Calculated properties

[r2SCAN meta-GGA] LiBa4W2N7 (lithium barium tungsten nitride) [#13]: main component Vzz of the EFG tensor at Li = 0.29 ×10²¹ V/m², quadrupole asymmetry parameter for lithium = 0.34, Li quadrupolar coupling magnitude = 0.282 MHz, highest NQR transition frequency for Li = 0.143 MHz
[r2SCAN meta-GGA] AgPtInO4 [Imma]: main component Vzz of the EFG tensor at Ag = 3.04 ×10²¹ V/m², quadrupole asymmetry parameter for silver = 0.23, main component Vzz of the EFG tensor at In = -13.2 ×10²¹ V/m², quadrupole asymmetry parameter for indium = 0.85, In quadrupolar coupling magnitude = 246 MHz, highest NQR transition frequency for In = 38.4 MHz
[r2SCAN+U] Ba2UVO6 (barium uranium vanadium oxide) [#166]: main component Vzz of the EFG tensor at Ba = 1.07 ×10²¹ V/m², quadrupole asymmetry parameter for barium = 0.00, Ba quadrupolar coupling magnitude = 6.09 MHz, highest NQR transition frequency for Ba = 3.05 MHz, main component Vzz of the EFG tensor at V = 7.78 ×10²¹ V/m², quadrupole asymmetry parameter for vanadium = 0.00
[r2SCAN meta-GGA] CaIn2F8 (calcium indium fluoride) [#12]: main component Vzz of the EFG tensor at Ca = 4.90 ×10²¹ V/m², quadrupole asymmetry parameter for calcium = 0.64, Ca quadrupolar coupling magnitude = 4.84 MHz, highest NQR transition frequency for Ca = 0.993 MHz, main component Vzz of the EFG tensor at In = -9.02 ×10²¹ V/m², quadrupole asymmetry parameter for indium = 0.17
[r2SCAN meta-GGA] Zr4In5Al2 intermetallic [#10]: main component Vzz of the EFG tensor at Al = 1.18 ×10²¹ V/m², quadrupole asymmetry parameter for aluminum = 0.86, Al quadrupolar coupling magnitude = 4.18 MHz, highest NQR transition frequency for Al = 1.13 MHz
[r2SCAN meta-GGA] La6CoRh2 [P21/c]: main component Vzz of the EFG tensor at Co = 4.03 ×10²¹ V/m², quadrupole asymmetry parameter for cobalt = 0.83, Co quadrupolar coupling magnitude = 41.0 MHz, highest NQR transition frequency for Co = 8.13 MHz, main component Vzz of the EFG tensor at Rh = -10.7 ×10²¹ V/m², quadrupole asymmetry parameter for rhodium = 0.07
[r2SCAN meta-GGA] MgZr2N3 (magnesium zirconium nitride) [#62]: main component Vzz of the EFG tensor at Mg = 0.23 ×10²¹ V/m², quadrupole asymmetry parameter for magnesium = 0.94, Mg quadrupolar coupling magnitude = 1.13 MHz, highest NQR transition frequency for Mg = 0.301 MHz
[r2SCAN meta-GGA] LaMg2Ru intermetallic [#63]: main component Vzz of the EFG tensor at La = 13.4 ×10²¹ V/m², quadrupole asymmetry parameter for lanthanum = 0.46, La quadrupolar coupling magnitude = 66.8 MHz, highest NQR transition frequency for La = 14.0 MHz, main component Vzz of the EFG tensor at Mg = 1.02 ×10²¹ V/m², quadrupole asymmetry parameter for magnesium = 0.04